First-principles data

Compound & System & Functional & Result \\
\hline
gaseous SnFCl2⁻ & singlet, anion of: dichlorofluorotin & ωB97X-D3(BJ) & r(Sn-F) 1.989 Å; distance from central Sn to ligand Cl 2.462 Å; angle between two Sn–Cl bonds 97 deg; chlorine–tin–fluorine angle 95 deg \\
gaseous SnF(OH)3⁻ & doublet, anion of: fluorotrihydroxotin & ωB97X-D3(BJ) & r(Sn-F) 2.084 Å; shortest centre–ligand Sn–O bond distance 2.005 Å; maximum Sn–O distance (central atom to ligand) 2.057 Å; θ$_{min}$(F–Sn–O) 88 deg; largest angle subtended at Sn by F and O 173 deg; θ$_{min}$(O–Sn–O) 90 deg \\